{"formula": "ordered In₀.₂Ga₀.₈As", "sg": "R3m, rhombohedral", "xc": "PET-OMat-S (machine-learned potential)", "wavenumber of the lowest-lying optical phonon at the Brillouin zone centre (negative if imaginary) [cm^-1]": 35.24}
{"formula": "Mg₂Bi", "sg": "Fm-3m, cubic", "xc": "r²SCAN", "wavenumber of the lowest-lying optical phonon at the Brillouin zone centre (negative if imaginary) [cm^-1]": 145.6}
{"formula": "tetragonal PbTiO3", "sg": "P4mm", "xc": "SevenNet-l3i5+D3(BJ) (machine-learned potential)", "wavenumber of the lowest-lying optical phonon at the Brillouin zone centre (negative if imaginary) [cm^-1]": 85.83}
{"formula": "ZnCNi3", "sg": "Pm-3m", "xc": "LDA", "wavenumber of the lowest-lying optical phonon at the Brillouin zone centre (negative if imaginary) [cm^-1]": 147.8}
{"formula": "MnCoPd3Ni3", "sg": "P-4m2", "xc": "PET-OMat-S (machine-learned potential)", "wavenumber of the lowest-lying optical phonon at the Brillouin zone centre (negative if imaginary) [cm^-1]": 106.3}
{"formula": "ZnGeN2", "sg": "R3m", "case": "-1.6% biaxial strain in the (0001) plane", "xc": "PBE", "wavenumber of the lowest-lying optical phonon at the Brillouin zone centre (negative if imaginary) [cm^-1]": 125.8}
{"formula": "trigonal Te", "sg": "P3121", "xc": "LDA", "wavenumber of the lowest-lying optical phonon at the Brillouin zone centre (negative if imaginary) [cm^-1]": 81.19}
{"formula": "fluorite cadmium(II) fluoride", "xc": "PBE", "wavenumber of the lowest-lying optical phonon at the Brillouin zone centre (negative if imaginary) [cm^-1]": 201.1, "average high-frequency dielectric constant": 2.818, "polarization-averaged long-wavelength refractive index": 1.679, "birefringence (ne − no)": 0.000, "observed": "electronic permittivity = 2.4 (fluorite, 80 K), refractive index = 1.56 (C1 (fluorite), at 589 nm)"}
{"formula": "K₂Ta₂P₃Cl₃", "sg": "Amm2, orthorhombic", "xc": "MACE-MPA-0 (machine-learned potential)", "wavenumber of the lowest-lying optical phonon at the Brillouin zone centre (negative if imaginary) [cm^-1]": -29.17}
{"formula": "InS", "sg": "P63/mmc", "xc": "PBE+D3(BJ)", "wavenumber of the lowest-lying optical phonon at the Brillouin zone centre (negative if imaginary) [cm^-1]": 21.61}
{"formula": "CaAuAs", "sg": "P6₃/mmc, hexagonal", "case": "+1% equibiaxial strain in (10-10)", "xc": "PBEsol", "wavenumber of the lowest-lying optical phonon at the Brillouin zone centre (negative if imaginary) [cm^-1]": -29.07}
{"formula": "ordered Ga₀.₅Al₀.₅N", "sg": "P4/mmm, tetragonal", "xc": "PBEsol", "wavenumber of the lowest-lying optical phonon at the Brillouin zone centre (negative if imaginary) [cm^-1]": 223.4}